[HISS] a Si vacancy near the interface of SiO2 on Si0.75Ge0.25(110) strained to Si, 6.7 Å into the Si0.75Ge0.25 from interface 1, at a site bonded to 2 Ge + 2 Si (remark: one site in one model; the same calculation in HSE06 missed its lab check): (0/-1) charge transition level above the VBM of Si₀.₇₅Ge₀.₂₅ = 0.74 eV, (-1/-2) charge transition level above the VBM of Si₀.₇₅Ge₀.₂₅ = 1.14 eV